Crystal, System, Method, Remark, Result
Al(111) (clean surface), "C atom (in C8H13Pt; bonded to 3 C and Pt) of the adsorbed product of the step Pt(MeCp)Me3 → Pt(MeCp)Me2* + Me*, surface concentration Γ = 0.91 nm⁻²", r²SCAN+rVV10, the product may have lower forms, shortest bond length C-C 1.42 Å; longest bond length C-C 1.49 Å; bond length C-Pt 2.38 Å; height above the adsorbate-free surface's top heavy atom 4.5 Å
monoclinic ZrO2(-111) hydroxylated to 4.5 bridged OH groups/nm², "C atom (bonded to 3 C) of intact adsorbed benzaldehyde, surface concentration Γ = 0.75 nm⁻²", r²SCAN+rVV10, a bond of the surface opens, shortest bond length C-C 1.39 Å; longest bond length C-C 1.52 Å; height above the adsorbate-free surface's top heavy atom 1.6 Å